DFT-r2SCAN gives a (01-12)-oriented surface of Mg2B (R3m) (terminated by a half-occupied layer of Mg over B) a work function of 3.60 eV.
DFT-r2SCAN gives the (100) surface of ZrIn (P4/mmm) (ending in In over Zr) a work function of 4.17 eV.